Simulation summary

formula, symmetry, case, theory, remark, ⁶⁹Ga isotropic hyperfine coupling [MHz], dipolar hyperfine coupling T(⁶⁹Ga) (A∥ = A_iso + 2T) [MHz]
wurtzite GaN, P63mc, "Mn on Ga's site next to interstitial H, charge 0, spin 5/2, about C3v symmetry, nucleus: Ga with 4 N at 1.90 to 1.96 Å, 3.28 Å from the atom with the most spin, mean of 6 alike", r2SCAN on HSE06 geometries, the isotropic part lacks core polarization; in a test radical the isotropic part was over 25% off the all-electron value, 17.4, 0.87